tetragonal Hf0.5Zr0.5O2:Sn (P42/nmc, Sn at 6.25% of cations), in-plane lattice fixed to the polar phase's (111) plane at 0% biaxial strain, most stable orientation of this phase, one Hf15Zr15Sn2O64 special quasirandom structure / r2SCAN+rVV10 / mean atomic charge of Sn from Bader analysis 2.59 e / mean atomic charge of Hf from Bader analysis 2.74 e / mean atomic charge of Zr from Bader analysis 2.70 e / mean atomic charge of O from Bader analysis -1.35 e
tetragonal (P42/nmc) HfO2 with Sn on 6.25% of the cation sites and uncompensated vacancies on 3.12% of the O sites, stress-free, one quasi-random Hf30Sn2O62 cell / r2SCAN+rVV10 / mean atomic charge of Sn from Bader analysis 1.45 e / mean atomic charge of Hf from Bader analysis 2.73 e / mean atomic charge of O from Bader analysis -1.37 e
tetragonal (P42/nmc) HfO2 with Sn on 6.25% of the cation sites, clamped to the polar phase's (001) plane at -2% biaxial strain, in its own lowest orientation, one quasi-random Hf30Sn2O64 cell / r2SCAN+rVV10 (remark: the tetragonal cell is distorted, and is tetragonal only on average) / mean atomic charge of Sn from Bader analysis 2.61 e / mean atomic charge of Hf from Bader analysis 2.73 e / mean atomic charge of O from Bader analysis -1.36 e
baddeleyite-type (P21/c) ZrO2 with Sn substituting 6.25% of the cations and uncompensated vacancies on 1.56% of the O sites, relaxed lattice parameters and positions (zero stress), one Zr30Sn2O63 SQS, no configurational averaging / r2SCAN+rVV10 / mean atomic charge of Sn from Bader analysis 2.04 e / mean atomic charge of Zr from Bader analysis 2.68 e / mean atomic charge of O from Bader analysis -1.34 e
tetragonal HfO2 (P42/nmc) with cation sites 3.12% occupied by Sn and O sites 1.56% vacant, uncompensated, relaxed lattice parameters and positions (zero stress), one Hf31SnO63 SQS, no configurational averaging / r2SCAN+rVV10 / mean atomic charge of Sn from Bader analysis 1.44 e / mean atomic charge of Hf from Bader analysis 2.73 e / mean atomic charge of O from Bader analysis -1.37 e
antipolar orthorhombic (Pbca) HfO2 with Sn on 6.25% of cation sites and uncompensated O vacancies on 1.56% of O sites, relaxed lattice parameters and positions (zero stress), one Hf30Sn2O63 SQS, no configurational averaging / r2SCAN+rVV10 / mean atomic charge of Sn from Bader analysis 2.04 e / mean atomic charge of Hf from Bader analysis 2.73 e / mean atomic charge of O from Bader analysis -1.36 e
polar orthorhombic (Pca21) Hf0.5Zr0.5O2 with Sn on 12.5% of the cation sites, stress-free, one quasi-random Hf14Zr14Sn4O64 cell / r2SCAN+rVV10 / mean atomic charge of Sn from Bader analysis 2.60 e / mean atomic charge of Hf from Bader analysis 2.73 e / mean atomic charge of Zr from Bader analysis 2.69 e / mean atomic charge of O from Bader analysis -1.35 e
ZrO2:Sn (polar orthorhombic, Pca2_1) with Sn on 3.12% of cation sites and 3.12% of O sites vacant, the vacancies uncompensated, relaxed lattice parameters and positions (zero stress), one Zr31SnO62 SQS, no configurational averaging / r2SCAN+rVV10 / mean atomic charge of Sn from Bader analysis 0.59 e / mean atomic charge of Zr from Bader analysis 2.67 e / mean atomic charge of O from Bader analysis -1.35 e
tetragonal (P42/nmc) HfO2 with Sn on 12.5% of the cation sites, stress-free, one quasi-random Hf28Sn4O64 cell / r2SCAN+rVV10 (remark: the tetragonal cell is distorted, and is tetragonal only on average) / mean atomic charge of Sn from Bader analysis 2.59 e / mean atomic charge of Hf from Bader analysis 2.74 e / mean atomic charge of O from Bader analysis -1.36 e